Within G0W0@r2SCAN + r2SCAN relaxation energies, aluminum-site iridium in ScAl$_{7}$N$_{8}$ (space group Cm) (ordered alloy, Wyckoff position 2a, coordinated by 4 N at an average distance of 1.91 Å) (remark: spin-orbit coupling matters here, and is left out; less sure for a partly filled d or f shell; a charge may not be stable; an unsure finite-size correction; the host's gap may be too narrow; not converged with the cell's size; not checked against measurements) is found to have a (3-/4-) level relative to the valence band maximum of 5.56 eV.
The nitrogen self-interstitial next to gallium-site scandium in wurtzite GaN (space group P6$_{3}$mc) (spin state with total moment 1 μB for defect charge 0 and 0 μB for defect charge -1) was studied in DFT-HSE06, where its acceptor ionization energy (0/-) equals 2.40 eV and its (0/-) level's depth below the conduction band minimum equals 0.81 eV.
Ga on Al's site next to interstitial H in α-Al2O3 (space group R-3c) (net spin 0 μB at charge +1 and 1 μB at charge 0, in a metastable form at charge 0) was studied in DFT-HSE06 (remark: one charge is never the lowest (negative U)), where its (+/0) level relative to the valence band maximum equals 6.92 eV and its donor ionization energy (+/0) equals 1.19 eV.
Molybdenum-site vanadium in 2H-MoTe$_{2}$ (space group P6$_{3}$/mmc) was studied in r2SCAN+rVV10 with HSE06 band edges (remark: less sure for a partly filled d or f shell; this method missed its lab check), where its acceptor ionization energy (0/-) equals 0.36 eV and its (0/-) level's depth below the conduction band minimum equals 0.83 eV.
Ge on Al's site next to Zr on Al's site in wurtzite AlN (space group P63mc) (in its lowest form at each charge) was studied in DFT-HSE06 (remark: not checked against measurements), where its acceptor ionization energy (0/-) equals 4.46 eV, its pressure coefficient of ε(0/-1) − E$_{V}$ equals 7 meV/GPa and its pressure coefficient of the (0/-1) transition level relative to the conduction band, as depth below the CBM equals 36 meV/GPa.
An interstitial platinum atom in ferroelectric LiNbO$_{3}$ (space group R3c) was studied in G0W0@r2SCAN + r2SCAN relaxation energies (remark: a lower state may be missing; spin-orbit coupling matters here, and is left out; less sure for a partly filled d or f shell; an unsure finite-size correction; the host's gap is unsure; the guest may have taken a host atom's site; not converged with the cell's size; not checked against measurements), where its (5+/4+) level relative to the valence band maximum equals 0.79 eV and its (4+/2+) level relative to the valence band maximum equals 3.36 eV.
an adatom of Pt on free-standing monolayer 1T-SnSe2 was studied in DFT-HSE06 (remark: the adatom has sunk in, nearly as a split interstitial; such values missed their lab check), where its (2+/+) level relative to the valence band maximum equals 0.30 eV, its (2+/+) level's depth below the conduction band minimum equals 1.22 eV, its (+2/+1) transition level referenced to vacuum equals -6.28 eV, its (+/0) level relative to the valence band maximum equals 0.60 eV, its donor ionization energy (+/0) equals 0.93 eV and its (+1/0) transition level referenced to vacuum equals -5.98 eV.
An interstitial titanium atom in zinc blende ZnS was studied in r2SCAN with HSE06 band edges (remark: a lower state may be missing; less sure for a partly filled d or f shell; an unsure finite-size correction; the host's gap may be too narrow), where its (4+/3+) level relative to the valence band maximum equals 0.36 eV, its (4+/3+) level's depth below the conduction band minimum equals 3.02 eV, its (3+/2+) level relative to the valence band maximum equals 0.65 eV and its (3+/2+) level's depth below the conduction band minimum equals 2.73 eV.